Calculations on a surface Mo atom (bonded to H and 10 Mo, and to Si of the adsorbate; 0.1 Å above the adsorbate-free surface's top heavy atom; one of 3 alike) beside the adsorbed product of the step SiH3* → SiH2* + H* (earlier: SiH4 dissociates at its bond to H) on pristine Mo(110) (adsorbed at an areal density of 0.89/nm²) with PBEsol ΔSCF on r2SCAN+rVV10 geometries (remark: its lab check passed, but had no case like this; the product may have lower forms) yield a core-level Mo 3d5/2 binding energy (from the Fermi level, calibrated to one measured line) of 227.69 eV and a core-level Mo 3d5/2 binding-energy shift (relative to the substrate's own line) of -0.21 eV.